Simulation summary

At the WC level, ordered AuGa1.5Al1.5 (P-4m2) shows an average DOS within approximately ±0.2 eV of the Fermi level of 0.339 states/eV per atom.
At the HSE06@PBE level, ZnBaO2 (P3121) ((0001) plane strained biaxially by +1.5%) shows a calculated electronic band gap of 3.8 eV.
According to PBE+D3, Al3AsSb2 (P3m1) ((10-10) plane strained biaxially by -2%) has a CBM effective mass of 0.12 m0.
At the DFT (PBE) level, WIn2O6 (P42/mnm) ((001) plane strained biaxially by -1%) shows a cell length a of 4.828 angstrom, a c-axis lattice parameter of 9.716 angstrom, a mass density of 7.470 g/cm3, an average nearest-neighbour interatomic distance of 1.979 angstrom, a min. W–1NN distance of 1.934 angstrom and a largest W–ligand distance in the first coordination shell of 1.935 angstrom.
At the r2SCAN+SOC level, Ag17La2 (R-3m) (at the lattice parameters of La2Zn17) shows an average DOS within approximately ±0.4 eV of the Fermi level of 0.415 states/eV per atom.
At the SevenNet-0 (machine-learned potential) level, SnNaO3 (P4mm) shows a C11 of 80.91 GPa, a C12 of 39.34 GPa, a C13 of 34.08 GPa, a C33 of 52.02 GPa and a C44 of -155.9 GPa.
According to PW91, ZrAl2MgO6 (Imm2) has a reciprocal of the direction-averaged inverse hole effective mass of 1.285 m0.
According to DFT-LDA, SnCo2Au (P-6m2) (ferromagnetic) has an average DOS within approximately ±0.4 eV of the Fermi level of 1.161 states/eV per atom, a spin polarisation in the vicinity of the Fermi level of -59.80 % and a maximum atom-resolved spin moment of 1.217 μ_B.